| compound | symmetry | case | functional | remark | result |
|---|---|---|---|---|---|
| Zr4RuAlC2 | P-6m2 | Ge substituting for C, 1 in 8 | AM05 | doubtful: it includes the strain energy of another functional's geometry | substitution energy 2.91 eV |
| CaY2O4 | Cmcm | bismuth atom occupying an yttrium lattice site (Bi_Y), site fraction 1/8 | HSE06 | - | lattice constant a 3.311 Å; lattice constant b 11.02 Å; lattice constant c 10.94 Å; mean distance from the doped site to its 6 nearest neighbours 2.382 Å; change in volume per atom 1.403 % |
| SrAu2ZnSn(100) surface | I-4m2 | 8.8 Å thick film | HSE06 | doubtful: it includes the strain energy of another functional's geometry | surface energy 0.76 J/m² |
| GeBi4Te7 | P-3m1 | Cl substituting for Te (site 2 of 4), 1 in 21 | rMS-RPBEl | doubtful: it includes the strain energy of another functional's geometry | substitution energy -0.05 eV |
| Sc2Co3Ga(10-10) surface | P6_3/mmc | 8.6 Å thick film | HISS | - | calculated band gap 0.00 eV |
| Fe15Co | Pm-3m | neutral Fe vacancy (site 3 of 4), 32-atom cell | r²SCAN | - | density of states within about 0.4 eV of the Fermi level 0.725 states/eV per atom; spin polarisation near the Fermi level -42.14 %; net spin moment of the cell 78.09 μB; largest spin moment on one atom 2.734 μB |
| K2In2IBr5 | P1 | - | r2SCAN+D3(BJ) | - | energy of mixing from KInI3 and KInBr3 in the R3 structure 3.970 meV/atom |
| In4AlP4As | I-4m2 | - | HSE03 | - | calculated band gap 1.41 eV |